Computed values

4H-SiC, complex formed by Si-site Ga and C on the Si site, 4H polytype, charge 0, spin 1/2, on the hexagonal site of Si and the quasi-cubic site of Si, about Cs symmetry, nucleus: Si with 4 C at 1.87 to 1.93 Å, 1.93 Å from the atom with the most spin, mean of 2 alike
functional: DD-PBE0 on HSE06 geometries
∫(ρ↑ − ρ↓) dV over the atom's Voronoi cell: 0.006 electrons